1. BaAl₂TiO₆ (space group No. 123): MACE-MPA-0 (machine-learned potential) modulus of rigidity (Hill average) 81.10 GPa, E_Hill 210.1 GPa, elastic tensor component C11 279.6 GPa, elastic tensor component C12 154.0 GPa, elastic tensor component C13 96.06 GPa, elastic tensor component C33 292.4 GPa
2. Mn₂Fe₅CoB₄ (space group No. 6): PET-OMat-S (machine-learned potential) modulus of rigidity (Hill average) 125.0 GPa, E_Hill 297.3 GPa, ν (Hill average) 0.190, longitudinal sound velocity vl (polycrystalline) 6.559 km/s, speed of sound (shear waves, polycrystal) 4.060 km/s, θD from elastic constants 641.6 K
3. InGaP2 (space group P-4m2), on the lattice of InGaAs2: DFT-PBE (remark: doubtful) modulus of rigidity (Hill average) 32.17 GPa, E_Hill 71.77 GPa, elastic tensor component C11 78.22 GPa, elastic tensor component C12 1.55 GPa, elastic tensor component C13 13.63 GPa, elastic tensor component C33 65.74 GPa
4. Sr₂HfSnO₆ (space group No. 123): DFT-PBEsol modulus of rigidity (Hill average) 99.38 GPa, E_Hill 248.8 GPa, elastic tensor component C11 337.9 GPa, elastic tensor component C12 78.12 GPa, elastic tensor component C13 81.82 GPa
5. MnSi2 (space group I4/mmm): SevenNet-l3i5 (machine-learned potential) (remark: doubtful: it relaxed to a cell whose proportions differ from the given one's by over 8%) modulus of rigidity (Hill average) 69.57 GPa, E_Hill 187.1 GPa, relative total energy (I4/mcm phase taken as zero) -31.65 meV/atom, ν (Hill average) 0.345, longitudinal sound velocity vl (polycrystalline) 7.547 km/s, speed of sound (shear waves, polycrystal) 3.674 km/s
6. HgCdSTe (space group R3m): Stillinger-Weber (force field) modulus of rigidity (Hill average) 20.70 GPa, E_Hill 54.71 GPa, elastic tensor component C11 79.91 GPa, elastic tensor component C12 38.36 GPa, elastic tensor component C13 34.36 GPa, elastic tensor component C33 85.63 GPa
7. In₂GaAlO₆ (space group No. 8): DFT-PBE modulus of rigidity (Hill average) 36.34 GPa, E_Hill 97.32 GPa, ν (Hill average) 0.339, longitudinal sound velocity vl (polycrystalline) 5.099 km/s, speed of sound (shear waves, polycrystal) 2.517 km/s
8. Pb2HfTiO6 (space group P4/mmm): MACE-MPA-0 (machine-learned potential) modulus of rigidity (Hill average) 86.26 GPa, E_Hill 221.8 GPa, elastic tensor component C11 287.1 GPa, elastic tensor component C12 122.2 GPa, elastic tensor component C13 108.7 GPa, elastic tensor component C33 300.1 GPa